Calculations on the S_O–Ba_Hf center in monoclinic hafnium oxide (defect charge -2, O site with CN = 3, host d(O–Hf) = 2.04–2.14 Å) with r2SCAN (remark: such values missed their lab check, which had only other elements; the frozen core may make Hf's shifts 10 to 20% too large) yield an initial-state Hf 4f BE shift vs. pristine bulk (one atom, 2.7 Å from defect center) of -0.50 eV, an initial-state Hf 4f BE shift vs. pristine bulk (one atom, 2.8 Å from defect center) of -0.47 eV and an initial-state Hf 4f BE shift vs. pristine bulk (one atom, 4.0 Å from defect center) of -0.36 eV. Calculations on an O atom (neighbours Ga at 1.93 Å (which has 4 O), Ga at 1.93 Å (4 O), Zn at 2.00 Å (4 O), Zn at 2.05 Å (2 O); 2.86 Å from the defect) at an O vacancy with one H 2.2 Å away (charge -1; as H on metal; the missing O was bonded to 2 In and 1 Zn; the metals nearest to the vacant site are Zn at 1.7 Å, In at 2.0 Å, In at 2.4 Å, Zn at 2.9 Å and Ga at 3.5 Å) in amorphous indium gallium zinc oxide with an atomic ratio of In:Ga:Zn = 2:1:2 with r2SCAN (remark: not checked against measurements; a learned potential made the glass; metals trap two of the electrons, and in HSE06 such forms are almost never as stable as charge +1; without the cell's charged background, about 0.2 eV higher per unit of positive charge; with the core hole its sign may differ) yield an initial-state chemical shift of the O 1s binding energy from its mean in the defect-free film of 0.99 eV and a defect-induced initial-state shift in the O 1s binding energy of the same atom of 0.52 eV.